Simulation summary

DFT-r2SCAN gives α-Na2IrO3 an elastic constant (C46) of 14.6 GPa.

DFT-r2SCAN predicts that Ba6Au3Ga (space group P21/m) has a volume of 42 Å³ per atom.

DFT-r2SCAN gives Li7N2At (space group R3m) a volume of 14 Å³ per atom.

r2SCAN+U gives K2PaV2O7 (space group C2/m) a mean electron mass of 4.20 electron masses.

DFT-r2SCAN gives La4Al3O10 (space group I4/mmm) an absorption of a small sphere in water (400 to 700 nm) of 5.6 μm²/μm³ and an absorption of a small sphere in water (700 to 1350 nm) of 6.7 μm²/μm³.

r2SCAN+U gives Ce2Th3O9 (space group I-4m2) a nearest neighbours (Ce–O) of 2.28 Å and a nearest neighbours (Th–O) of 2.35 Å.

DFT-r2SCAN gives Cu6AuZn12 (space group R-3) an electrons per atom (filled shells, Cu 3d) of 9.8, a band centre from the Fermi level (filled shells, Cu 3d) of -3.49 eV, an electrons per atom (filled shells, Au 5d) of 9.8, a band centre from the Fermi level (filled shells, Au 5d) of -5.72 eV, an electrons per atom (filled shells, Zn 3d) of 10 and a band centre from the Fermi level (filled shells, Zn 3d) of -7.98 eV.

DFT-r2SCAN predicts that V4Mo5 (space group C2/m) has an elastic constant (C46) of 20.4 GPa.

DFT-r2SCAN predicts that LiCmW2O8 (space group P-1) has an energy above hull of 0.0 meV/atom, a cohesive energy of 6.35 eV/atom, a density of 8.07 g/cm³, a net moment of 0.00 μB per formula unit and a formation energy with spin-orbit coupling of -2.667 eV/atom.

DFT-r2SCAN gives Ca3Au3Ga2 (space group Cmcm) an interband ε2 (0.5 eV) of 80, an interband ε2 (0.75 eV) of 50, an interband ε2 (1 eV) of 40, an interband ε2 (1.25 eV) of 28, an interband ε2 (1.5 eV) of 25 and an interband ε2 (2 eV) of 15.

DFT-r2SCAN predicts that AgBi2IrO6 (space group R3) has a resistivity times mean free path along worst axis of 426 ×10⁻¹⁶ Ω m².

DFT-r2SCAN predicts that Sr2Cu4ZnSi3 (space group P-4m2) has a unscreened plasma energy of free electrons of 4.98 eV, a least unscreened plasma energy over polarisations of 4.47 eV, a lowest plasmon of 13.86 eV, a plasmonic quality −ε1/ε2 at 633 nm of 0.54, a sunlight absorbed by an opaque piece of 37 % and a daylight through a 10 nm film of 37 %.